When an H atom (neighbours In at 1.86 Å (which has 6 O), In at 1.92 Å (5 O); nearest O at 2.36 and 2.43 Å) at interstitial H (charge -1; as H on metal; nearest metals In at 1.9 Å, In at 1.9 Å, Zn at 2.7 Å, In at 3.2 Å and In at 3.3 Å) in amorphous In-Ga-Zn-O (In:Ga:Zn = 3:2:1) is calculated with HSE06 on r2SCAN geometries (remark: such values missed their lab check, which had only other elements; a learned potential made the glass; usually not the lowest form at this charge), the ²H C_Q is 0.041 MHz and the asymmetry ηQ of the quadrupole coupling tensor is 0.85. We ran transition-state theory on HSE06-D3(BJ)//r2SCAN+rVV10 with a ωB97M-V cluster correction on the etch step (*Si)3SiCl + H2O(g) → (*Si)2SiCl(OH) + *SiH (H2O breaking the Si-Si back bond) on H-terminated Si(111) (one H per surface Si atom) (cell area 1.15 nm²) (remark: r2SCAN+rVV10 missed its lab check on barriers) and found that its log base 10 of the number of barrier crossings per second per open site from the gas at 25 °C and 1 Torr is -30.3, its log base 10 of the number of barrier crossings per second per open site from the gas at 250 °C and 1 Torr is -16.4, its log base 10 of the number of barrier crossings per second per open site from the gas at 600 °C and 1 Torr is -8.7 and its log10 k (k in s⁻¹, reaction from the adsorbed state, 25 °C) is -24.1.